Calculated properties

With HSE06 ΔSCF on r2SCAN+rVV10 geometries, we obtain for a surface Zr atom (bonded to 6 O, and to Cl of the adsorbate; 1.4 Å below the adsorbate-free surface's top heavy atom; one of 4 alike) beside intact adsorbed HfCl4 on ZrO2(-111) (monoclinic, clean surface) (surface coverage 0.75 nm⁻²) (remark: its lab check passed, but had no case like this; partly dissociated, with a bond stretched by over 18%; less sure for a transition metal in a compound) a Zr 3d5/2 CLS relative to the substrate component of 0.01 eV.